Calculated properties

formula	method	remark	step attachment energy at the ascending step edge, relative to the terrace (negative if bound to the step) [eV]
single Hf adatom at a close-packed step of fcc Co(100)	RPBE	the adatom is metastable, as it's lower once it enters or rearranges the surface	-0.552
individual Ni adatom at the Os(0001) B-step with triangular microfacets	r2SCAN+rVV10	-	-0.490
a single Al adatom at an A step (with a square microfacet) of Ag(111)	RPBE	the adatom is metastable, as it's lower once it enters or rearranges the surface	-0.655
isolated Al adatom at the A-type step (square microfacet) of Zr(0001)	RPBE	the program warned about an electronic state; the slab's magnetism may be an artefact	-0.711